Simulation summary

## polar orthorhombic (Pca21) ZrO2 with La on 6.25% of the cation sites, compensating vacancies on 1.56% of the O sites and uncompensated vacancies on 1.56% of the O sites, stress-free, one quasi-random Zr30La2O62 cell
r2SCAN+rVV10 results
remark: the gap is narrow, which makes responses unsure
effective polar phonon frequency ω_eff: 293 cm⁻¹

## amorphous InGaZnO4 with a low mass density of 5.24 g cm⁻³, O atom (bonded to 2 In and 2 Zn at 1.90 to 2.17 Å), defect-free, melt-quenched sample 6
r²SCAN results
remark: such values missed their lab check; a learned potential made the glass
C_Q(¹⁷O): 2.03 MHz
electric-field-gradient (EFG) asymmetry η: 0.55

## bare (0001) face of ruthenium, reaction EtSH → C2H5S* + H* (EtSH = ethanethiol), supercell area 1.01 nm², p_gas = 10 Pa
transition-state theory on rev-vdW-DF2//r2SCAN+rVV10 results
remark: this method missed its lab check on sticking probabilities
common logarithm of the net per-site reaction rate in s⁻¹ at 150 °C, competition from other reactions ignored: 4.5
common logarithm of the net per-site reaction rate in s⁻¹ at 250 °C, competition from other reactions ignored: 4.5
common logarithm of the net per-site reaction rate in s⁻¹ at 350 °C, competition from other reactions ignored: 4.4
common logarithm of the net per-site reaction rate in s⁻¹ at 450 °C, competition from other reactions ignored: 4.4

## Ti(cyclo[CCHCHCHCH])Cl3 adsorbed on Si-terminated TiSi(210) (axes b < c < a)
RPBE//rev-vdW-DF2 results
remark: the same calculation in rev-vdW-DF2 missed its lab check; a bond is so stretched that an adsorbate may be little more than its pieces
reaction energy to form it from solid titanium and gaseous CH4, HCl and H2: 2.15 eV

## CH3–Si(111) with one CH3 on every atop site, band of the symmetric C-H stretch of CH3 bonded to Si (9 modes per cell), cell area 1.2 nm²
rev-vdW-DF2 results
remark: not checked against measurements
IR intensity per cell from the dynamic dipole normal to the surface: 22 km/mol

## the gas-phase reaction NbCl5 + HF → NbFCl4 + HCl
transition-state theory on PBE0-D3(BJ) results
remark: not checked against measurements; the barrier from the reactants' complex may be much higher
lg(k′/s⁻¹) at 200 °C and 100 Pa coreactant partial pressure, pseudo-first-order: 2.5
lg(k′/s⁻¹) at 300 °C and 100 Pa coreactant partial pressure, pseudo-first-order: 2.6
lg(k′/s⁻¹) at 400 °C and 100 Pa coreactant partial pressure, pseudo-first-order: 2.7

## layered hexagonal phase of AlN with an erbium cation fraction of 8.33%, constrained to stay flat, fully relaxed Al44Er4N48 supercell, one special quasi-random structure
HSE06 on r2SCAN+rVV10 geometries results
remark: not checked against measurements; 4f levels left out
valence band offset relative to the wurtzite phase (anion-aligned): 1.08 eV
E_CBM − E_CBM(wurtzite), aligned at the anions: 0.19 eV

## amorphous ternary oxide containing indium and gallium in a mole ratio of 1 to 1, Ga atom (bonded to 4 O at 1.81 to 1.92 Å), defect-free, melt-quenched sample 4
LAK on r2SCAN geometries results
remark: such values missed their lab check; a learned potential made the glass
⁷¹Ga NMR quadrupolar coupling parameter C_Q: 21.2 MHz

## HCl-mediated Si–N bond cleavage in the SiF3-NHSiH3 cluster model of SiN_x in water, associative mechanism, 3 additional explicit waters, preformed etchant complex at 1 mol/L
ωB97M-V/SMD//B3LYP-D4 results
remark: this method missed its lab check
G_rel of the reactant complex (RC) at 25 °C, with the infinitely separated reactants set to zero: 24.4 kJ mol⁻¹
relative Gibbs energy of TS1 (Si-O formation, 25 °C, separated reactants taken as zero): 36.3 kJ mol⁻¹
free-energy difference at 25 °C (first intermediate, an adduct, minus separated reactants): 31.4 kJ mol⁻¹
G(TS2, 2 H transfers) − G(separated reactants) at 25 °C: 39.8 kJ mol⁻¹
ΔG(separated reactants → adduct Int2) at 25 °C: -11.8 kJ mol⁻¹
Gibbs energy of the third transition state relative to the separated reactants (Si-Cl forms and Si-N breaks, 25 °C): 39.7 kJ/mol

## clean (0001) surface of β-Si3N4, O atom (bonded to 2 Si of the surface) of reacted O3 (split into O (on Si) and O2 (on N and Si)), coverage = 0.67/nm2
HSE06 ΔSCF on r2SCAN+rVV10 geometries results
remark: its lab check passed, but had no case like this; the surface is metastable, as it has a lower form; other products may be lower
EB(O 1s) (adsorbate-free surface E_vac = 0, calibrated to one experimental line): 537.25 eV

## layered hexagonal phase of GaN with a lanthanum cation fraction of 8.33%, constrained to stay flat, εxx = εyy = -3% referred to the wurtzite phase's (0001) plane, one SQS realization, Ga44La4N48
r²SCAN results
remark: not checked against measurements
a-axis lattice constant: 3.159 Å
lattice constant c: 6.116 Å

## Mo(CO)6 adsorbed on bare RuAl(110), coverage 1.00 per nm², intact
r2SCAN+rVV10 results
remark: at best metastable, as a reacted form is lower in r2SCAN+rVV10
shortest bond from adsorbate Mo to surface Al: 2.83 Å
shortest bond from adsorbate C to surface Ru: 1.93 Å
shortest bond from adsorbate C to surface Al: 2.26 Å
shortest bond from adsorbate O to surface Ru: 2.17 Å
largest Δd(Mo-C) on adsorption: 0.335 Å
largest Δd(C-O) on adsorption: 0.098 Å

## the gas-phase dissociative ionization e⁻ + GaCl2 → GaCl⁺ + Cl + 2 e⁻
PBE0-D3(BJ)//ωB97X-D3(BJ) results
remark: not checked against measurements
Eth (thermochemical, 0 K): 11.92 eV

## Cl⁺ fragment ion production via e⁻ + SeHCl → SeH + Cl⁺ + 2e⁻ in the gas phase
CCSD(T)//ωB97X-D3(BJ) results
remark: not checked against measurements
Eth (thermochemical, 0 K): 15.35 eV

## amorphous ternary oxide containing indium and zinc in a mole ratio of 2 to 1, O atom (of a hydroxyl; neighbours In at 2.14 Å (which has 6 O), In at 2.17 Å (6 O); H at 0.976 Å; 0.98 Å from the defect) at interstitial H (charge -1; as a hydroxyl; nearest metals In at 2.5 Å, In at 2.8 Å, In at 2.8 Å, In at 3.1 Å and In at 3.4 Å)
LAK on r2SCAN geometries results
remark: such values missed their lab check; a learned potential made the glass; metals trap two of the electrons, and in HSE06 such forms are almost never as stable as charge +1; includes a lasting rearrangement of the glass
C_Q(¹⁷O): -5.86 MHz
electric-field-gradient (EFG) asymmetry η: 0.73

## zircon (ZrSiO4), hydrogen at an interstitial site (H(i)), ground-state configuration in each charge state
HSE results
remark: not checked against measurements
algebraically smallest eigenvalue of Pij, the elastic dipole tensor, in the -1 charge state with EF at the valence-band edge (positive if the crystal expands): -2.6 eV
intermediate principal value of the force dipole tensor (elastic dipole, positive for dilation of the crystal) in the -1 charge state, EF at the valence band top: 4.4 eV
maximum principal elastic dipole, charge -1, EF − E_VBM = 0 (positive for expansion): 13.4 eV

## interstitially N-doped Σ5 (210)[001] symmetric tilt GB in CsCl-type NiAl, number of solute atoms per unit GB area = 2.73 nm⁻²
PBEsol + Landauer transport results
remark: the same calculation in r2SCAN missed its lab check on pure metals' clean boundaries; may not be converged
impurity-induced excess boundary resistance (resistance × area): 0.188 fΩ m²
areal resistance: 0.971 fΩ m²
1 − T̄ (T̄ = mean electron transmission probability): 49.8 %
area-normalised Landauer conductance, G/A: 0.5130 ×10¹⁵ S/m²

## Mo(CO)6 on hydroxylated bixbyite Y2O3(111) with 3.1 bridging OH per nm², associative (non-dissociative) adsorption at 0.52 nm⁻²
rev-vdW-DF2//r2SCAN+rVV10 results
remark: not checked against measurements; a bond of the surface opens
E_ads (negative for stable adsorption): -1.20 eV

## the reaction CCHCHCCHO* → CHCCHCHC* + O* on Rh(211)
RPBE//rev-vdW-DF2 results
remark: not checked against measurements
reaction energy with each species adsorbed separately: -0.24 eV

## gaseous HfCl3(OH), name: trichloro(hydroxo)hafnium
CCSD(T)//ωB97X-D3(BJ) results
remark: not checked against measurements
first vertical ionization energy: 11.74 eV
adiabatic ionization potential: 11.17 eV
adiabatic electron affinity (AEA): 0.65 eV
VDE of the anion: 2.10 eV

## single interstitial Al atom in a-MgSiO3, q = +3, cell-to-cell mean
RPA on r2SCAN's orbitals results
remark: not checked against measurements; a learned potential made the glass; a lower path may be missing; from 1 of 2 cells
correction to the r2SCAN barrier for migrating 10 Å from the lowest-energy site: -0.04 eV

## amorphous MoO3 with 4.1 OH per nm² (a model of molybdenum's native oxide), reaction MoF6 → MoF5* + F* (with one of the surface's OH pulled off it and onto the Mo, so that the unit has no bond to the surface), 1.46 nm² cell, gas at 10 Pa
transition-state theory on rev-vdW-DF2//r2SCAN+rVV10 results
remark: this method missed its lab check on sticking probabilities; from a constrained structure, not a true saddle; one patch of a glass that a learned potential made; with estimated vibrations
Arrhenius parameter Ea for the rate constant from the adsorbed state at 250 °C: 0.28 eV
log10 of the rate constant from the adsorbed state in s⁻¹ at 250 °C: 11.3
log10 of the forward turnover frequency in s⁻¹ at 250 °C, neglecting the reverse reaction: -1.3

## cubic InP (space group F-43m), under uniaxial tension along [210], all other stress components relaxed
RPBE results
tensile Cauchy stress σ at a strain of 30%: 10.7 GPa

## m-HfO2, aluminum incorporated on the hafnium sublattice (Al(Hf)), charge +1, spin 1, about C1 symmetry, nucleus: O with 3 Hf at 2.14 to 2.20 Å, 2.6 Å from the atom with the most spin
PBEsol on HSE06 geometries results
remark: a lower, rearranged state exists
¹⁷O Fermi contact term: -12.5 MHz
¹⁷O anisotropic hfi parameter (A∥ − a)/2: -41.3 MHz
e²qQ/h for ¹⁷O: -7.57 MHz
atomic spin population (Voronoi partitioning): 0.536 electrons

## gas-phase oxidative addition CuCp + Si2H6 → Cu(SiH3)2Cp
transition-state theory with Eckart tunneling on CCSD(T)//ωB97X-D3(BJ) results
remark: the same calculation in ωB97M-V missed its lab check on rates; in ωB97M-V at 300 °C it's limited by collisions, so only an upper bound; overstated, as the saddle lies below the reactants; may be far slower at low pressure; its basis overbinds saddles with such heavy atoms, so the barrier is probably too low
log10 of the high-pressure-limit rate constant (cm³ molecule⁻¹ s⁻¹) at 100 °C: -9.5
log10 of the high-pressure-limit rate constant (cm³ molecule⁻¹ s⁻¹) at 200 °C: -9.4
log10 of the high-pressure-limit rate constant (cm³ molecule⁻¹ s⁻¹) at 300 °C: -9.4
log10 of the high-pressure-limit rate constant (cm³ molecule⁻¹ s⁻¹) at 400 °C: -9.3

## amorphous 4:2:3 indium-gallium-zinc oxide, In atom (with a share of the trapped electrons; neighbours O at 2.16, 2.22 and 2.26 Å; H at 2.28 Å; nearest metal In at 2.80 Å; 1.71 Å from the defect) at an O vacancy holding one H (charge -1; as H on metal; the missing O was bonded to 2 In and 1 Zn; nearest metals In at 1.7 Å, In at 2.1 Å, Zn at 2.1 Å, In at 3.4 Å and In at 3.5 Å)
r²SCAN results
remark: such values missed their lab check, which had only other elements; a learned potential made the glass; metals trap two of the electrons, and in HSE06 such forms are almost never as stable as charge +1
C_Q(¹¹⁵In): -361 MHz
electric-field-gradient (EFG) asymmetry η: 0.21

## an O vacancy near the interface of SiO2 on Si0.75Ge0.25(001) strained to Si, 0.7 Å into the amorphous SiO2 from interface 2, at a site bonded to 2 Si
HSE results
remark: one site in one model
total spin magnetization in charge state +2: 0.00 μ_B
shortest Si···Si separation across the vacancy, charge state +2: 4.74 Å

## the gas-phase dissociative electron attachment e⁻ + SiBr(NMe2)3 → Si(NMe2)3 + Br⁻
B2GP-PLYP-D3(BJ)//ωB97X-D3(BJ) results
remark: not checked against measurements
Eth (thermochemical, 0 K): 1.13 eV

## gaseous PbBr2, name: lead dibromide
ωB97M-V//ωB97X-D3(BJ) results
remark: not checked against measurements
first vertical ionization energy: 9.75 eV
adiabatic ionization potential: 9.34 eV
vertical electron affinity EA_v: 1.64 eV
adiabatic electron affinity (AEA): 1.89 eV
VDE of the anion: 2.03 eV

## gas-phase dissociative electron attachment e⁻ + In(MeCp)Me2 → In(MeCp)Me⁻ (rearranged) + CH3
r2SCAN-D4//ωB97X-D3(BJ) results
remark: not checked against measurements
Eth (thermochemical, 0 K): 0.59 eV

## NbF5 + HI → NbF4I + HF (gas-phase protonolysis)
transition-state theory with Eckart tunneling on r2SCAN-D4//ωB97X-D3(BJ) results
remark: the same calculation in ωB97M-V missed its lab check on rates
log10 of the high-pressure-limit rate constant (cm³ molecule⁻¹ s⁻¹) at 100 °C: -18.0
log10 of the high-pressure-limit rate constant (cm³ molecule⁻¹ s⁻¹) at 200 °C: -16.9
log10 of the high-pressure-limit rate constant (cm³ molecule⁻¹ s⁻¹) at 300 °C: -16.1
log10 of the high-pressure-limit rate constant (cm³ molecule⁻¹ s⁻¹) at 400 °C: -15.6

## amorphous In-Ga-Zn oxide (In:Ga:Zn = 2:2:1), H atom (of a hydroxyl; nearest O at 0.971 and 2.12 Å; its O has Zn at 2.02 Å (which has 4 O), Ga at 2.03 Å (5 O), In at 2.30 Å (6 O)) at interstitial H (charge +1; as a hydroxyl; nearest metals Ga at 2.4 Å, In at 2.5 Å, Ga at 2.5 Å, Zn at 2.6 Å and Ga at 2.9 Å)
HSE06 on r2SCAN geometries results
remark: such values missed their lab check, which had only other elements; a learned potential made the glass
²H quadrupolar coupling constant (C_Q): 0.276 MHz
electric-field-gradient (EFG) asymmetry η: 0.06